compound & symmetry & case & method & remark & energy relative to the R-3c structure [meV/atom] \\
\hline
ferroelectric LiNbO₃ & R3c & initial space group Cc & PBEsol & doubtful: it includes the strain energy of another functional's geometry & -32.90 \\